[SevenNet-0 (machine-learned potential)] Sc3HfAl8 (Cm), neutral Hf-on-Al antisite (site 2 of 4), 36-atom cell, from the pure elements: energy of formation = 0.85 eV
[SevenNet-l3i5 (machine-learned potential)] ZrNb5N6 (R32), neutral vacancy on the N sublattice, 48-atom cell, from the pure elements: energy of formation = 1.95 eV
[DFT-LDA] VMoIr6 (P-6m2), neutral Ir vacancy (site 1 of 2), 24-atom cell, from the pure elements (remark: doubtful: it includes the strain energy of another functional's geometry): energy of formation = 3.71 eV
[hybrid DFT (HSE06)] Y2Sc3InN6 (P2/m), neutral vacancy on the N sublattice (next to 2 Sc and 4 Y), 24-atom cell, from the pure elements (remark: doubtful: it includes the strain energy of another functional's geometry): energy of formation = 4.07 eV
[rVV10] Ga8TeSe6S (P3m1), neutral vacancy on the Ga sublattice (site 2 of 8), 48-atom cell, from the pure elements: energy of formation = 2.14 eV
[vdW-DF-C09] TiPt2S2Se4 (P-3m1), neutral Se-on-S antisite, 36-atom cell, from the pure elements (remark: doubtful: it includes the strain energy of another functional's geometry): energy of formation = 0.56 eV
[r2SCAN+D3(BJ)-ATM] ordered Cd0.5Zn0.5O (Cm), neutral vacancy on the Cd sublattice (site 2 of 4), 32-atom cell, from the pure elements (remark: doubtful: it includes the strain energy of another functional's geometry): energy of formation = 5.24 eV
[DFT (r2SCAN)] Ca5Ir2Bi (Fmmm), neutral vacancy on the Ir sublattice, 32-atom cell, from the pure elements: energy of formation = 1.16 eV